First-principles data

Within DFT (r2SCAN), ScCo3 in Pm-3m is found to have a density of 7.17 g/cm3, an energy relative to competing phases of 190 meV per atom, an E_coh per atom of 4.57 eV atom⁻¹ and an electronic density of states at the Fermi level N(EF) of 0.63 per eV per atom. Ag2CuSbS4 in I-42m was studied in r²SCAN+rVV10, where its density equals 4.99 g/cm3, its energy relative to competing phases equals 48 meV per atom and its E_coh per atom equals 3.38 eV atom⁻¹. Fe2WO6 in P4_2/mnm was studied in r²SCAN+U+rVV10, where its density equals 6.79 g/cm3 and its energy relative to competing phases equals 5 meV per atom. Ca4PtGa3 in Amm2 was studied in DFT (r2SCAN), where its density equals 4.60 g/cm3, its energy relative to competing phases equals 46 meV per atom, its E_coh per atom equals 3.46 eV atom⁻¹ and its electronic density of states at the Fermi level N(EF) equals 0.72 per eV per atom. Within r²SCAN+D4, YTh2 in P-3m1 is found to have a density of 9.52 g/cm3, an energy relative to competing phases of 46 meV per atom and an electronic density of states at the Fermi level N(EF) of 1.06 per eV per atom. Experimentally, CoF2 (P42/mnm) has a density of 4.46 g/cm³ (298 K). Within r²SCAN+U, rutile cobalt(II) fluoride is found to have a density of 4.59 g/cm3 and an energy relative to competing phases of -343 meV per atom. Within DFT (r2SCAN), Ni3In2Se2 shandite is found to have a density of 7.80 g/cm3, an energy relative to competing phases of 27 meV per atom, an E_coh per atom of 3.76 eV atom⁻¹ and an electronic density of states at the Fermi level N(EF) of 0.53 per eV per atom. PbOs2O6 in P-31m was studied in DFT (r2SCAN), where its density equals 9.03 g/cm3, its energy relative to competing phases equals 45 meV per atom and its E_coh per atom equals 5.18 eV atom⁻¹. Within r²SCANh, Al35GeAs18P18 in Pm is found to have a density of 3.13 g/cm3 and an energy relative to competing phases of 25 meV per atom. Within DFT (r2SCAN), Sn3Mo15Se19 in P21/m is found to have a density of 6.52 g/cm3, an energy relative to competing phases of 13 meV per atom, an E_coh per atom of 4.41 eV atom⁻¹ and an electronic density of states at the Fermi level N(EF) of 0.09 per eV per atom. As measured, Ag2ZnSiS4 (Pc) has a density of 4.366 g/cm³ (monoclinic, calculated from X-ray cell). wurtzite-kesterite Ag2ZnSiS4 was studied in DFT (r2SCAN), where its density equals 4.36 g/cm3, its energy relative to competing phases equals -16 meV per atom and its E_coh per atom equals 3.56 eV atom⁻¹. Within DFT (r2SCAN), Fe2CoPt5 in P4/mmm is found to have a density of 16.79 g/cm3, an energy relative to competing phases of 5 meV per atom, an E_coh per atom of 5.60 eV atom⁻¹ and an electronic density of states at the Fermi level N(EF) of 0.46 per eV per atom.